DFT results

At the MACE-MPA-0 (machine-learned potential) level, SnLaAl (#129) shows a single-crystal elastic constant C44 of 7.18 GPa, a Poisson's ratio from the Hill-averaged bulk and shear moduli of 0.412, a longitudinal wave velocity of the polycrystalline aggregate of 3.407 km/s, a transverse sound velocity vt of the polycrystalline aggregate of 1.319 km/s and a ΘD (elastic) of 148.5 K. According to DFT-r2SCAN, Hg4SeS3 (#38) has a ΔHf of -0.20 eV/atom.